Pt2Si [I4/mmm], free-standing 0.4 nm thick (001) film, 3 atomic layers, both faces Si-terminated, 300 K, current along [010] by PBEsol + non-self-consistent spin-orbit coupling on rescaled r2SCAN geometries (remark: not checked against measurements) => width-normalized ballistic conductance 1.44 G₀/nm, specific ballistic conductance Gb/A 0.282 ×10¹⁵ S/m², ballistic G/A as a fraction of the bulk value 0.587, σ/σ_bulk (same constant τ) 0.392
orthorhombic hafnium disilicide (HfSi2) [#63], freestanding 3.89-nm-thick (010)-oriented thin film, 26 atomic layers thick, terminated on each side by Si 2.10 Å above the next Hf plane before relaxation, current in the [001] direction at 300 K by r²SCAN (remark: not checked against measurements) => width-normalized ballistic conductance at ΔEF = -0.2 eV 20.1 G₀/nm, width-normalized ballistic conductance at ΔEF = -0.1 eV 19.4 G₀/nm, width-normalized ballistic conductance at ΔEF = +0.1 eV 21.1 G₀/nm, width-normalized ballistic conductance at ΔEF = +0.2 eV 23.2 G₀/nm
orthorhombic palladium monosilicide (PdSi) [#62], freestanding 1.84-nm-thick (001)-oriented thin film, 24 atomic layers thick, terminated on each side by Si 0.73 Å above the next Pd plane before relaxation, current in the [010] direction at 300 K by PBEsol on rescaled r2SCAN geometries (remark: not checked against measurements) => width-normalized ballistic conductance at ΔEF = -0.2 eV 12.1 G₀/nm, width-normalized ballistic conductance at ΔEF = -0.1 eV 11.5 G₀/nm, width-normalized ballistic conductance at ΔEF = +0.1 eV 11.0 G₀/nm, width-normalized ballistic conductance at ΔEF = +0.2 eV 11.1 G₀/nm
trigonal Al3Pt2 [#164], freestanding 1.48-nm-thick (01-12)-oriented thin film, 21-monolayer film, J ∥ [2-1-10], 300 K by PBEsol on rescaled r2SCAN geometries (remark: not checked against measurements) => width-normalized ballistic conductance at ΔEF = -0.2 eV 9.88 G₀/nm, width-normalized ballistic conductance at ΔEF = -0.1 eV 10.5 G₀/nm, width-normalized ballistic conductance at ΔEF = +0.1 eV 7.84 G₀/nm, width-normalized ballistic conductance at ΔEF = +0.2 eV 7.43 G₀/nm
Cu2Al3 [P-3m1], free-standing 1.84 nm thick (10-10) film, 16 atomic layers, both faces Al-terminated, 300 K, current along [0001] by PBEsol on rescaled r2SCAN geometries (remark: not checked against measurements) => width-normalized ballistic conductance 9.73 G₀/nm, specific ballistic conductance Gb/A 0.409 ×10¹⁵ S/m², ballistic G/A as a fraction of the bulk value 0.714, σ/σ_bulk (same constant τ) 0.458
cubic nickel (Ni) [#225], freestanding 0.8-nm-thick (111)-oriented thin film, 4-monolayer film, J ∥ [10-1], 300 K by r2SCAN on rescaled PBEsol geometries (remark: not checked against measurements) => width-normalized ballistic conductance 16.2 G₀/nm, specific ballistic conductance Gb/A 1.56 ×10¹⁵ S/m², ballistic G/A as a fraction of the bulk value 0.918, σ/σ_bulk (same constant τ) 0.969, percentage of ballistic conductance carried by majority-spin electrons 37 %
orthorhombic titanium disilicide (TiSi2) [#70], freestanding 1.24-nm-thick (111)-oriented thin film, a < b < c setting, 20 atomic layers, Si-terminated on both faces with the cut 0.28 Å above the next Si layer, ordered F adlayer of 4.4 atoms/nm² on the top face, 300 K, current along [10-1] by r²SCAN (remark: not checked against measurements) => width-normalized ballistic conductance 5.91 G₀/nm, specific ballistic conductance Gb/A 0.369 ×10¹⁵ S/m², ballistic G/A as a fraction of the bulk value 0.634, σ/σ_bulk (same constant τ) 0.314
tetragonal copper dialuminide (CuAl2) [#140], freestanding 0.8-nm-thick (100)-oriented thin film, 8-layer slab, Al-terminated on both sides, outermost Al–Al interlayer spacing 1.09 Å before relaxation, ordered N adlayer on the top surface at 3.5 atoms/nm², transport along [010] at 300 K by PBEsol on rescaled r2SCAN geometries (remark: not checked against measurements; partly reconstructed from the ideal cut) => width-normalized ballistic conductance at ΔEF = -0.2 eV 5.00 G₀/nm, width-normalized ballistic conductance at ΔEF = -0.1 eV 5.65 G₀/nm, width-normalized ballistic conductance at ΔEF = +0.1 eV 5.20 G₀/nm, width-normalized ballistic conductance at ΔEF = +0.2 eV 4.80 G₀/nm
cubic AlSc [#221], freestanding 0.95-nm-thick (110)-oriented thin film, 4-monolayer film, J ∥ [1-10], 300 K by RPBE on rescaled r2SCAN geometries (remark: not checked against measurements) => width-normalized ballistic conductance at ΔEF = -0.2 eV 3.93 G₀/nm, width-normalized ballistic conductance at ΔEF = -0.1 eV 4.55 G₀/nm, width-normalized ballistic conductance at ΔEF = +0.1 eV 5.38 G₀/nm, width-normalized ballistic conductance at ΔEF = +0.2 eV 6.13 G₀/nm
hexagonal titanium (Ti) [#194], freestanding 1.78-nm-thick (10-10)-oriented thin film, 14 atomic layers thick, both Ti surface layers 0.85 Å above the subsurface layer as cut, current in the [0001] direction at 300 K by PBEsol on rescaled r2SCAN geometries (remark: not checked against measurements; functionals differ widely on its moments) => width-normalized ballistic conductance at ΔEF = -0.2 eV 10.4 G₀/nm, width-normalized ballistic conductance at ΔEF = -0.1 eV 10.9 G₀/nm, width-normalized ballistic conductance at ΔEF = +0.1 eV 14.8 G₀/nm, width-normalized ballistic conductance at ΔEF = +0.2 eV 18.0 G₀/nm
Al3Hf [I4/mmm], free-standing 1.16 nm thick (101) film, D022 structure, 13 atomic layers, both faces Al-terminated and cut 0.90 Å above the next Al layer, 300 K, current along [010] by PBEsol on rescaled r2SCAN geometries (remark: not checked against measurements; partly reconstructed from the ideal cut) => width-normalized ballistic conductance at ΔEF = -0.2 eV 6.81 G₀/nm, width-normalized ballistic conductance at ΔEF = -0.1 eV 6.52 G₀/nm, width-normalized ballistic conductance at ΔEF = +0.1 eV 5.03 G₀/nm, width-normalized ballistic conductance at ΔEF = +0.2 eV 4.81 G₀/nm
cubic niobium (Nb) [#229], freestanding 0.7-nm-thick (110)-oriented thin film, 3 layers of atoms, upper face decorated with ordered fluorine adatoms (6.4 nm⁻²), J ∥ [1-1-1], T = 300 K by r²SCAN (remark: not checked against measurements) => width-normalized ballistic conductance 9.24 G₀/nm, specific ballistic conductance Gb/A 1.02 ×10¹⁵ S/m², ballistic G/A as a fraction of the bulk value 0.550, σ/σ_bulk (same constant τ) 0.410, ballistic conductance relative to the clean film along the same crystal direction 0.728
cubic tantalum nitride (TaN) [#225], freestanding 1.14-nm-thick (111)-oriented thin film, conduction along [10-1] at 300 K, 9 layers of atoms, each face ending in tantalum by RPBE on rescaled r2SCAN geometries (remark: not checked against measurements) => width-normalized ballistic conductance 14.1 G₀/nm, specific ballistic conductance Gb/A 0.945 ×10¹⁵ S/m², ballistic G/A as a fraction of the bulk value 0.585, σ/σ_bulk (same constant τ) 0.343
hexagonal tungsten carbide (WC) [#187], freestanding 1.28-nm-thick (0001)-oriented thin film, 9 atomic planes, W termination on each side, ordered H adsorption on the top surface at 6.8 atoms nm⁻², [11-20] transport at 300 K by PBEsol + non-self-consistent spin-orbit coupling on rescaled r2SCAN geometries (remark: not checked against measurements) => width-normalized ballistic conductance at ΔEF = -0.2 eV 6.90 G₀/nm, width-normalized ballistic conductance at ΔEF = -0.1 eV 6.76 G₀/nm, width-normalized ballistic conductance at ΔEF = +0.1 eV 7.00 G₀/nm, width-normalized ballistic conductance at ΔEF = +0.2 eV 7.00 G₀/nm
NbSi2 [P6222], free-standing 1.2 nm thick (10-10) film, 17 atomic layers, both faces Si-terminated and cut 0.66 Å above the next Si layer, 300 K, current along [1-210] by RPBE on rescaled r2SCAN geometries (remark: not checked against measurements) => width-normalized ballistic conductance at ΔEF = -0.2 eV 3.77 G₀/nm, width-normalized ballistic conductance at ΔEF = -0.1 eV 3.62 G₀/nm, width-normalized ballistic conductance at ΔEF = +0.1 eV 4.08 G₀/nm, width-normalized ballistic conductance at ΔEF = +0.2 eV 4.02 G₀/nm
cubic rhodium aluminide (RhAl) [#221], freestanding 5.05-nm-thick (110)-oriented thin film, 24-monolayer film, J ∥ [1-10], 300 K by PBEsol + non-self-consistent spin-orbit coupling on rescaled r2SCAN geometries (remark: not checked against measurements) => width-normalized ballistic conductance 24.4 G₀/nm, specific ballistic conductance Gb/A 0.374 ×10¹⁵ S/m², ballistic G/A as a fraction of the bulk value 0.888, σ/σ_bulk (same constant τ) 0.745
tetragonal Al3Os2 [#139], freestanding 2.12-nm-thick (001)-oriented thin film, 15 atomic layers thick, terminated on each side by Al 1.26 Å above the next Os plane before relaxation, current in the [010] direction at 300 K by r²SCAN (remark: not checked against measurements) => width-normalized ballistic conductance 14.1 G₀/nm, specific ballistic conductance Gb/A 0.515 ×10¹⁵ S/m², ballistic G/A as a fraction of the bulk value 0.963, σ/σ_bulk (same constant τ) 1.03
Mo [Im-3m], free-standing 1.18 nm thick (111) film, 13 atomic layers, with 5.8 N atoms/nm² adsorbed in an ordered layer on the top face, 300 K, current along [1-21] by r²SCAN (remark: not checked against measurements) => width-normalized ballistic conductance 6.64 G₀/nm, specific ballistic conductance Gb/A 0.435 ×10¹⁵ S/m², ballistic G/A as a fraction of the bulk value 0.365, σ/σ_bulk (same constant τ) 0.115, ballistic conductance relative to the clean film along the same crystal direction 0.920
tetragonal tantalum arsenide (TaAs) [#109], freestanding 1.17-nm-thick (001)-oriented thin film, 8 atomic layers thick, inequivalent surfaces, Ta-terminated top covered by an ordered nitrogen overlayer at 8.4 atoms nm⁻², T = 300 K, current ∥ the more conductive in-plane ⟨100⟩ axis by PBEsol on rescaled r2SCAN geometries (remark: not checked against measurements) => width-normalized ballistic conductance at ΔEF = -0.2 eV 7.04 G₀/nm, width-normalized ballistic conductance at ΔEF = -0.1 eV 7.55 G₀/nm, width-normalized ballistic conductance at ΔEF = +0.1 eV 4.11 G₀/nm, width-normalized ballistic conductance at ΔEF = +0.2 eV 3.42 G₀/nm
tetragonal dimolybdenum nitride (Mo2N) [#141], freestanding 1.19-nm-thick (001)-oriented thin film, 18 atomic planes thick, at 300 K, I ∥ the better-conducting in-plane <100> axis by r²SCAN (remark: not checked against measurements) => width-normalized ballistic conductance at ΔEF = -0.2 eV 12.2 G₀/nm, width-normalized ballistic conductance at ΔEF = -0.1 eV 11.1 G₀/nm, width-normalized ballistic conductance at ΔEF = +0.1 eV 10.3 G₀/nm, width-normalized ballistic conductance at ΔEF = +0.2 eV 11.3 G₀/nm
Os [P63/mmc], free-standing 1.08 nm thick (0001) film, 5 atomic layers, with 7.7 H atoms/nm² adsorbed in an ordered layer on the top face, 300 K, current along [1-100] by RPBE on rescaled r2SCAN geometries (remark: not checked against measurements) => width-normalized ballistic conductance 20.0 G₀/nm, specific ballistic conductance Gb/A 1.42 ×10¹⁵ S/m², ballistic G/A as a fraction of the bulk value 1.27, σ/σ_bulk (same constant τ) 0.900, ballistic conductance relative to the clean film along the same crystal direction 0.922
Ir [Fm-3m], free-standing 5.01 nm thick (100) film, 26 atomic layers, 300 K, current along [011] by PBEsol + non-self-consistent spin-orbit coupling on rescaled r2SCAN geometries (remark: not checked against measurements) => width-normalized ballistic conductance at ΔEF = -0.2 eV 96.2 G₀/nm, width-normalized ballistic conductance at ΔEF = -0.1 eV 96.5 G₀/nm, width-normalized ballistic conductance at ΔEF = +0.1 eV 99.1 G₀/nm, width-normalized ballistic conductance at ΔEF = +0.2 eV 99.4 G₀/nm
tetragonal molybdenum disilicide (MoSi2) [#139], freestanding 1.19-nm-thick (101)-oriented thin film, atomic layers: 12, termination: Si on Mo (both surfaces), as-cut outer layer spacing: 0.99 Å, adsorbate: H (ordered, top surface), coverage: 7.4 atoms/nm², temperature: 300 K, current direction: [1-1-1] by PBEsol on rescaled r2SCAN geometries (remark: not checked against measurements) => width-normalized ballistic conductance at ΔEF = -0.2 eV 4.13 G₀/nm, width-normalized ballistic conductance at ΔEF = -0.1 eV 4.47 G₀/nm, width-normalized ballistic conductance at ΔEF = +0.1 eV 4.25 G₀/nm, width-normalized ballistic conductance at ΔEF = +0.2 eV 4.08 G₀/nm
cubic hafnium nitride (HfN) [#225], freestanding 2.93-nm-thick (100)-oriented thin film, 13-monolayer film, J ∥ [011], 300 K by RPBE on rescaled r2SCAN geometries (remark: not checked against measurements) => width-normalized ballistic conductance 38.3 G₀/nm, specific ballistic conductance Gb/A 1.00 ×10¹⁵ S/m², ballistic G/A as a fraction of the bulk value 0.886, σ/σ_bulk (same constant τ) 0.792